With ωB97M-V//r2SCAN+rVV10, we obtain for a neutral C atom on Si's site in Si(001)-(2×1):H at an in-plane strain of −1.5% (in-plane supercell area 2.29 nm²) (remark: r2SCAN+rVV10 missed its lab check) an energy of the atom in the outermost layer relative to the ninth layer of -0.79 eV, a second-layer (first subsurface layer) segregation energy, referenced to the ninth layer, negative if favourable of -0.52 eV, a segregation energy from the ninth to the third atomic layer (between the dimer rows), negative if favourable of 0.40 eV, a layer-9-to-layer-3 segregation energy, beneath-dimer-row position, negative values favour segregation of -0.60 eV, an E_seg(9→4), inter-row site, negative = favourable of 0.28 eV and an E_seg(9→4), site below a dimer row, negative = favourable of -0.46 eV.

Calculations on a neutral P atom on Ge's site in Cl-passivated Ge(001)-(2×1) (in-plane supercell area 1.28 nm²) with HSE06-D3(BJ)//r2SCAN+rVV10 (remark: r2SCAN+rVV10 missed its lab check; its electronic state is in doubt) yield an energy of the atom in the outermost layer relative to the ninth layer of 0.21 eV, a second-layer (first subsurface layer) segregation energy, referenced to the ninth layer, negative if favourable of -0.24 eV, a segregation energy from the ninth to the third atomic layer (between the dimer rows), negative if favourable of 0.11 eV, a layer-9-to-layer-3 segregation energy, beneath-dimer-row position, negative values favour segregation of -0.25 eV, an E_seg(9→4), inter-row site, negative = favourable of 0.05 eV and an E_seg(9→4), site below a dimer row, negative = favourable of -0.18 eV.

Calculations on a neutral N atom on Si's site in Cl-passivated Si(001)-(2×1) (in-plane supercell area 2.36 nm²) with HSE06-D3(BJ)//r2SCAN+rVV10 (remark: r2SCAN+rVV10 missed its lab check; includes a rearrangement of the surface; the dopant has lost some of that site's bonds) yield an energy of the atom in the outermost layer relative to the ninth layer of -0.70 eV and a second-layer (first subsurface layer) segregation energy, referenced to the ninth layer, negative if favourable of -0.90 eV.

Calculations on a neutral Ge atom on Si's site in Si(001)-(2×1):H at an in-plane strain of +1.5% (in-plane supercell area 2.44 nm²) with rev-vdW-DF2//r2SCAN+rVV10 (remark: r2SCAN+rVV10 missed its lab check) yield an energy of the atom in the outermost layer relative to the ninth layer of 0.09 eV, a second-layer (first subsurface layer) segregation energy, referenced to the ninth layer, negative if favourable of -0.03 eV, a segregation energy from the ninth to the third atomic layer (between the dimer rows), negative if favourable of -0.05 eV, a layer-9-to-layer-3 segregation energy, beneath-dimer-row position, negative values favour segregation of 0.03 eV, an E_seg(9→4), inter-row site, negative = favourable of -0.04 eV and an E_seg(9→4), site below a dimer row, negative = favourable of 0.04 eV.

With r2SCAN+rVV10, we obtain for a neutral Ga atom on Si's site in adsorbate-free 2×1-reconstructed Si(001) surface in a 4-dimer simulation cell (in-plane supercell area 1.18 nm²) (remark: this method missed its lab check; may include the trapping of the dopant's carrier) an energy of the atom in the outermost layer relative to the ninth layer of -1.14 eV, a second-layer (first subsurface layer) segregation energy, referenced to the ninth layer, negative if favourable of -0.50 eV, a segregation energy from the ninth to the third atomic layer (between the dimer rows), negative if favourable of -0.36 eV, a layer-9-to-layer-3 segregation energy, beneath-dimer-row position, negative values favour segregation of -0.55 eV, an E_seg(9→4), inter-row site, negative = favourable of -0.18 eV and an E_seg(9→4), site below a dimer row, negative = favourable of -0.23 eV.

Calculations on a neutral P atom on C's site in H-covered diamond(001)-2×1 (in-plane supercell area 1.01 nm²) with RPBE//r2SCAN+rVV10 (remark: r2SCAN+rVV10 missed its lab check; a carrier lies partly on the slab's underside; includes a rearrangement of the surface; its electronic state is in doubt) yield an energy of the atom in the outermost layer relative to the ninth layer of -3.34 eV and a segregation energy from the ninth atomic layer to the top atomic layer, with that site's H gone to the gas as ½ H2 (negative if favourable) of -5.13 eV.